DFT results

Compound; Space group; Case; Theory; Remark; IP [eV]
Mg2Cd2S3Te; P3m1; (11-20) surface, 4.2 Å film; r2SCAN+D3(BJ); -; 6.28
Tl2ZnF4; I4/mmm; (100) surface, 4.1 Å film; r2SCAN+SOC; -; 6.79
(001)-oriented Rb2CdF4 surface; I4/mmm; film thickness 13.8 Å; PBEsol; -; 5.78
(100)-oriented BaO4 surface; C2/c; film thickness 4.9 Å; HSE06; doubtful: this k-mesh is coarse for a metal; 5.16
LaAgF4; P4/mmm; (101) surface, 13.2 Å film; r2SCAN+D3(BJ); -; 6.23
(11-20)-oriented InGa4N2As3 surface; R3m; film thickness 7.4 Å; HSE06; -; 5.26
Cs2Li3At5; C2/m; (010) surface, 7.2 Å film; PBEsol; -; 5.08
CsAuS; Cmcm; (010) surface, 8.4 Å film; LDA; -; 4.19